DFT results

HISS gives the (100) surface of ScPd6Ga2 (C2/m) (7.6 Å film) a density of states within about 0.2 eV of the Fermi energy of 0.375 states/eV per atom.

PBEsol gives Ni6Ge2Si (#189) an atomic volume of 11.3 Å³ per atom.

SevenNet-l3i5 (machine-learned potential) predicts that a neutral interstitial Cu atom (Cu_i) in ordered CdS0.5Te0.5 (#160) (48-atom cell, from the pure elements) has a formation enthalpy of 0.94 eV.

MACE-MPA-0+D3(BJ) (machine-learned potential) gives IrAsTe (#29) (remark: without LO-TO splitting) a highest optical phonon frequency at Γ of 240 cm⁻¹.

HSE06 predicts that Se incorporated on the S sublattice (Se_S) (next to 3 Cu and 1 Ge) in copper germanium sulphide (#44) (1 in 15) has a density of states within about 0.4 eV of the Fermi energy of 0.015 states/eV per atom.

r2SCAN predicts that the (11-20) surface of YGaSe2 (#166) (4.0 Å film) has a specific surface energy of 0.49 J/m^2.

r2SCAN gives Sc incorporated on the Zr sublattice (Sc_Zr) in ZrGe2O6 (#15) (1 in 4) (remark: doubtful: the cell may not be fully relaxed) a largest atomic spin magnetic moment of 0.255 Bohr magnetons.

MS-B86bl predicts that P substituting for N in ZrTiN (Pmmn) (1 in 8) (remark: doubtful: it includes the strain energy of another functional's geometry) has a substitution energy of 2.34 eV.

r2SCAN gives the (110) surface of AuBi (Fm-3m) (14.4 Å film) a density of states within about 0.2 eV of the Fermi energy of 0.483 states/eV per atom.

MACE-MPA-0 (machine-learned potential) gives RhPt2Cu8 (C2/m) a ΔHf of -0.06 eV/atom.

MACE-MPA-0 (machine-learned potential) gives a neutral Sn vacancy (V_Sn) in SrRhSn (#129) (24-atom cell, from the pure elements) a formation enthalpy of 2.57 eV.

HSE06 gives W incorporated on the Nb sublattice (W_Nb) in Ta6Nb2CN3 (#10) (1 in 4) a density of states within about 0.4 eV of the Fermi energy of 0.319 states/eV per atom.